According to r2SCAN+rVV10, a freestanding HfO2 membrane with (001) faces and 6 cation layers, derived from the monoclinic P21/c polymorph (clean surface, 2×1 supercell) (remark: not checked against measurements) has a surface stress along the cell's 10.17 Å edge (positive if tensile) of 3.13 N/m, a surface stress perpendicular to the cell's 10.17 Å edge (positive if tensile) of 4.40 N/m and a magnitude of the shear surface stress along the cell's 10.17 Å edge of 5.72 N/m.
According to r2SCAN+rVV10, a slab model of the tetragonal ZrO2 (001) surface (P42/nmc, free-standing, 6 cation layers) (hkl in the 3.6 × 3.6 × 5.2 Å cell setting, 2×1 surface supercell, pristine surfaces) (remark: not checked against measurements) has a surface stress along the cell's 10.17 Å edge (positive if tensile) of 1.97 N/m, a surface stress perpendicular to the cell's 10.17 Å edge (positive if tensile) of 1.96 N/m and a magnitude of the shear surface stress along the cell's 10.17 Å edge of 5.86 N/m.